rVV10 predicts that ZrSnSeTe3 [P3m1, no. 156] has a K0 of 28 GPa.
GGA-PBEsol gives CaZn2In [P4/mmm, no. 123] (constrained to the CaAu2In lattice) a product of resistivity and electron mean free path in the ab plane of 8.800 10⁻¹⁶ Ω m² and a c-axis resistivity–mean free path product of 7.685 10⁻¹⁶ Ω m².
MVS gives Rb2GeF4Br2 [I4/mmm] (remark: doubtful) a harmonic mean of the directional hole effective masses of 3.621 mₑ.
r²SCAN+rVV10 gives ordered SnS0.5Te0.5Se [Cm, no. 8] a calculated Eg^dir of 1.422 eV.
PET-OMAD-S (machine-learned potential) predicts that CsBeCl3 [Cmc21, no. 36] has a K0 of 9 GPa.
r²SCAN predicts that ordered Ba0.5Ca0.5BiO2I [Amm2, no. 38] (biaxially strained by +2% in the (001) plane) has a mean atomic volume of 24.1 Å3/atom.
SCAN+rVV10 predicts that Ga4SiO4 [I-4, no. 82] has a formation enthalpy of -1.34 eV atom⁻¹.
r²SCAN gives AuPd4In [P3m1, no. 156] an ab-plane electron-phonon resistivity at room temperature of 17.70 micro-ohm cm, a phonon-limited resistivity along the c axis at room temperature of 26.31 micro-ohm cm, an electron-phonon coupling strength λ of 0.343 and an electron mean free path (EMFP) at room temperature of 7.290 nm.